Formula; Case; Functional; Remark; B 1s core ionization energy (relative to the vacuum level of the surface with no adsorbate, calibrated using one experimental peak) [eV]
surface-hydroxylated (0001) α-Al₂O₃ (areal density of bridging OH = 15.3 nm⁻²); "B atom (in B2H5; bonded to 3 H and B, and to O of the surface) of the adsorbed product of the step O-H* + B2H6 → O-B2H5* + H2, at a coverage of 0.73/nm²"; PBEsol ΔSCF on r2SCAN+rVV10 geometries; "its lab check passed, but had no case like this; the product may have lower forms"; 195.90
dried a-SiO₂ slab with a free OH coverage of 1.4 nm⁻² and strained Si exposed at the surface; B atom (bonded to 3 Cl, and to O of the surface) of intact adsorbed BCl3, at a coverage of 0.69/nm²; PBEsol ΔSCF on r2SCAN+rVV10 geometries; "its lab check passed, but had no case like this; one small patch, and a learned potential made the glass; the surface is metastable, as it has a lower form; at best metastable, as a reacted form is lower"; 198.89